According to r2SCAN-L, AlGa3P2As2 (No. 160) (remark: doubtful: it includes the strain energy of another functional's geometry) has an E_form of -0.50 eV/atom.
At the GGA-PBEsol level, half-Heusler MgPtSn shows an E_form of -0.68 eV/atom.
At the PET-OMAD-S (machine-learned potential) level, Ge2Zn2SeTe3 (P3m1) (remark: doubtful: it includes the strain energy of another functional's geometry) shows an E_form of -0.08 eV/atom.
According to WC, La3FeO6 (Cmc21) (remark: doubtful: it includes the strain energy of another functional's geometry) has an E_form of -2.95 eV/atom.
According to AM05, Ba4Pd4Li3CdZn4 (No. 160) (remark: doubtful: it includes the strain energy of another functional's geometry) has an E_form of -0.34 eV/atom.
According to HSE, lanthanum tantalate (No. 61) (remark: doubtful: it includes the strain energy of another functional's geometry) has an E_form of -3.39 eV/atom.
At the OFR2 level, C3H5NS2 (No. 2) (remark: doubtful: it includes the strain energy of another functional's geometry) shows an E_form of -0.10 eV/atom.
According to HSE, Y2Rh5P2 (yttrium rhodium phosphide) (No. 123) has an E_form of -1.24 eV/atom.
According to PET-OMat-S (machine-learned potential), Zr4NbN5 (zirconium niobium nitride) (No. 166) has an E_form of -1.64 eV/atom.
At the HSE level, the Fe-Pt-Ni compound Fe2Pt3Ni7 (No. 12) shows an E_form of -0.38 eV/atom.
According to MACE-MPA-0 (machine-learned potential), Ti2SiWC4 (P3m1) has an E_form of -0.03 eV/atom.
At the r2SCAN+SOC level, the Sc-Au-Zn-Sn compound Sc3Au2Zn2Sn2 (No. 8) shows an E_form of -0.64 eV/atom.